Compound, Space group, Functional, Result
Mn2(CO3)3, P-1, HSE06, sizes of the largest moments within atomic spheres (Mn) 3.34 μB
rhombohedral MnTi2GeO6, "R3, no. 146", HSE06, sizes of the largest moments within atomic spheres (Mn) 4.21 μB
Mg3Co3(AsO4)4, P21/c, HSE06, sizes of the largest moments within atomic spheres (Co) 2.58 μB
monoclinic LuTiO3, "Cc, no. 9", HSE06, sizes of the largest moments within atomic spheres (Ti) 0.64 μB
tetragonal CsIrO4, "I4_1/a, no. 88", HSE06, sizes of the largest moments within atomic spheres (Ir) 0.59 μB; sizes of the largest moments within atomic spheres (O) 0.24 μB
Na2Mn(SO4)2·4H2O, P21/c, HSE06, sizes of the largest moments within atomic spheres (Mn) 4.30 μB
rhombohedral Cs2V3MoF12, "R-3m, no. 166", HSE06, sizes of the largest moments within atomic spheres (V) 2.02 μB; sizes of the largest moments within atomic spheres (Mo) 1.75 μB
cubic CeNiF6, "Fm-3m, no. 225", HSE06, sizes of the largest moments within atomic spheres (Ni) 1.76 μB
FeCl6, P-1, HSE06, sizes of the largest moments within atomic spheres (Fe) 4.07 μB; sizes of the largest moments within atomic spheres (Cl) 0.15 μB
monoclinic MnHClF2, "P2_1/m, no. 11", HSE06, sizes of the largest moments within atomic spheres (Mn) 4.30 μB
Li3Ca2PtO6, C2/m, HSE06, sizes of the largest moments within atomic spheres (Pt) 0.41 μB; sizes of the largest moments within atomic spheres (O) 0.10 μB
monoclinic V(C4O4)F·2H2O, "P2_1/c, no. 14", HSE06, sizes of the largest moments within atomic spheres (V) 1.51 μB
cubic Cs2ZnMnF6, "Fm-3m, no. 225", HSE06, sizes of the largest moments within atomic spheres (Mn) 4.34 μB
tetragonal K3NpO2F5, "I4_1/amd, no. 141", HSE06, sizes of the largest moments within atomic spheres (Np) 0.81 μB
tetragonal Cs2CuMnCl6, "P4/nmm, no. 129", HSE06, sizes of the largest moments within atomic spheres (Mn) 4.34 μB; sizes of the largest moments within atomic spheres (Cu) 0.60 μB
Ti2N, P-3m1, HSE06, sizes of the largest moments within atomic spheres (Ti) 0.12 μB
tetragonal Cs2BaCu2F7, "I4/mmm, no. 139", HSE06, sizes of the largest moments within atomic spheres (Cu) 0.42 μB
BiMn(AsO4)2, I-4m2, HSE06, sizes of the largest moments within atomic spheres (Mn) 4.33 μB
monoclinic Ca2FeSbO6, "P2_1/m, no. 11", HSE06, sizes of the largest moments within atomic spheres (Fe) 4.01 μB
CaYNiO4, I4mm, HSE06, sizes of the largest moments within atomic spheres (Ni) 1.09 μB
monoclinic Ag3Hg2Cl8, "C2/m, no. 12", HSE06, sizes of the largest moments within atomic spheres (Ag) 0.36 μB; sizes of the largest moments within atomic spheres (Cl) 0.11 μB
orthorhombic Ba2YCu4O8 (Y-124), "Cmmm, no. 65", HSE06, sizes of the largest moments within atomic spheres (Cu) 0.69 μB
monoclinic Li2Mn2Cl7, "C2/m, no. 12", HSE06, sizes of the largest moments within atomic spheres (Mn) 4.09 μB
SrCo2Si2, Cmcm, HSE06, sizes of the largest moments within atomic spheres (Co) 1.25 μB